Simulation summary

Formula & Method & Remark & Result \\
\hline
pseudomorphic V on Ir(100) & RPBE & the same calculation in r2SCAN+rVV10 missed its lab check on wetting & film growth energy per atom for ML 1 with unstrained bulk metal as the reference (negative sign = wetting) -0.39 eV; Δγ for the first monolayer, bulk-metal reference -0.82 J m-2; binding energy per atom of the first monolayer relative to free atoms (positive = bound) 5.22 eV; energy per atom to bury the first monolayer beneath the top substrate layer -1.06 eV \\
Pd on Ir(110) in pseudomorphic registry & DFT-PBEsol & the same calculation in r2SCAN+rVV10 missed its lab check on wetting & film growth energy per atom for ML 1 with unstrained bulk metal as the reference (negative sign = wetting) -0.66 eV; ΔE per atom for adding monolayer 2 from unstrained bulk metal -0.16 eV; ΔE per atom for adding monolayer 3 from unstrained bulk metal 0.09 eV; Δγ for the first monolayer, bulk-metal reference -1.02 J m-2; binding energy per atom of the first monolayer relative to free atoms (positive = bound) 5.10 eV; energy per atom to bury the first monolayer beneath the top substrate layer 1.09 eV \\
Re on Ir(100) in pseudomorphic registry & RPBE & the same calculation in r2SCAN+rVV10 missed its lab check on wetting & film growth energy per atom for ML 1 with unstrained bulk metal as the reference (negative sign = wetting) 0.40 eV; ΔE per atom for adding monolayer 2 from unstrained bulk metal -0.03 eV; ΔE per atom for adding monolayer 3 from unstrained bulk metal -0.03 eV; Δγ for the first monolayer, bulk-metal reference 0.84 J m-2; binding energy per atom of the first monolayer relative to free atoms (positive = bound) 6.65 eV; energy per atom to bury the first monolayer beneath the top substrate layer -1.02 eV \\
pseudomorphic Rh on bare MgO(100) & rev-vdW-DF2 & the same calculation in r2SCAN+rVV10 missed its lab check on wetting & film growth energy per atom for ML 1 with unstrained bulk metal as the reference (negative sign = wetting) 2.44 eV; ΔE per atom for adding monolayer 2 from unstrained bulk metal -0.08 eV; ΔE per atom for adding monolayer 3 from unstrained bulk metal 0.23 eV; Δγ for the first monolayer, bulk-metal reference 4.45 J m-2; binding energy per atom of the first monolayer relative to free atoms (positive = bound) 3.67 eV \\
coherent Zr/TiC(100) film-substrate system, with Zr strained to the bare substrate & r2SCAN+rVV10 & this method missed its lab check on wetting & film growth energy per atom for ML 1 with unstrained bulk metal as the reference (negative sign = wetting) -0.12 eV; ΔE per atom for adding monolayer 2 from unstrained bulk metal -0.09 eV; ΔE per atom for adding monolayer 3 from unstrained bulk metal 0.09 eV; Δγ for the first monolayer, bulk-metal reference -0.20 J m-2; binding energy per atom of the first monolayer relative to free atoms (positive = bound) 6.07 eV \\
Ni on V(110) in pseudomorphic registry & rev-vdW-DF2 & the same calculation in r2SCAN+rVV10 missed its lab check on wetting & film growth energy per atom for ML 1 with unstrained bulk metal as the reference (negative sign = wetting) -0.47 eV; ΔE per atom for adding monolayer 2 from unstrained bulk metal 0.32 eV; ΔE per atom for adding monolayer 3 from unstrained bulk metal 0.16 eV; Δγ for the first monolayer, bulk-metal reference -1.21 J m-2; energy per atom to bury the first monolayer beneath the top substrate layer 0.45 eV \\
Ti on Mo(110) in pseudomorphic registry & r2SCAN+rVV10 & this method missed its lab check on wetting & film growth energy per atom for ML 1 with unstrained bulk metal as the reference (negative sign = wetting) -0.56 eV; ΔE per atom for adding monolayer 2 from unstrained bulk metal 0.04 eV; ΔE per atom for adding monolayer 3 from unstrained bulk metal 0.09 eV; Δγ for the first monolayer, bulk-metal reference -1.27 J m-2; binding energy per atom of the first monolayer relative to free atoms (positive = bound) 5.43 eV; energy per atom to bury the first monolayer beneath the top substrate layer 0.22 eV \\
pseudomorphic Rh on bare WC(0001), ending in W & rev-vdW-DF2 & the same calculation in r2SCAN+rVV10 missed its lab check on wetting & film growth energy per atom for ML 1 with unstrained bulk metal as the reference (negative sign = wetting) -0.96 eV; ΔE per atom for adding monolayer 2 from unstrained bulk metal 0.55 eV; ΔE per atom for adding monolayer 3 from unstrained bulk metal 0.21 eV; Δγ for the first monolayer, bulk-metal reference -2.10 J m-2; binding energy per atom of the first monolayer relative to free atoms (positive = bound) 7.07 eV \\
Zn on Au(111) in pseudomorphic registry & DFT-PBEsol & the same calculation in r2SCAN+rVV10 missed its lab check on wetting & film growth energy per atom for ML 1 with unstrained bulk metal as the reference (negative sign = wetting) -0.08 eV; ΔE per atom for adding monolayer 2 from unstrained bulk metal -0.03 eV; ΔE per atom for adding monolayer 3 from unstrained bulk metal -0.02 eV; Δγ for the first monolayer, bulk-metal reference -0.18 J m-2; binding energy per atom of the first monolayer relative to free atoms (positive = bound) 1.66 eV; energy per atom to bury the first monolayer beneath the top substrate layer -0.30 eV \\